DFT results

| Crystal | Space group | Functional | Formation energy relative to the convex hull [meV/atom] | Cohesive energy [eV atom⁻¹] | Crystallographic density Dx [g/cm3] | Formation energy with SOC [eV atom⁻¹] |
|---|---|---|---|---|---|---|
| (H3O)2HfF6 | C2/c, no. 15 | r²SCAN+rVV10 | 0.0 | 4.42 | 4.10 | -2.300 |